Simulation summary

- reaction Si(CH3)2(OCH(CH2N(CH3)2)(CH3))* → dmap* + Si(CH3)2* on Ni(111), dmap: 1-dimethylamino-2-propoxide: rev-vdW-DF2 breaking O-Si bond distance at the TS 2.49 Å, ν‡ (magnitude of the imaginary frequency, fixed slab) 160 cm⁻¹, transition-state net Bader charge of the adsorbate -0.01 e, zero-point energy contribution to the forward activation barrier -0.06 eV
- reaction SiOC(CH3)(CHC(CH3)(O))* → acac* + Si* on Sc/Si-terminated ScSi(010) (axes c < a < b), acac: acetylacetonate: rev-vdW-DF2 breaking O-Si bond distance at the TS 2.32 Å, ν‡ (magnitude of the imaginary frequency, fixed slab) 179 cm⁻¹, transition-state net Bader charge of the adsorbate -1.80 e, zero-point energy contribution to the forward activation barrier -0.02 eV